[DFT (LDA)] BaLuO6Cl in P312, trigonal (remark: doubtful): hole mass (harmonic mean over directions) = 3.365 m_e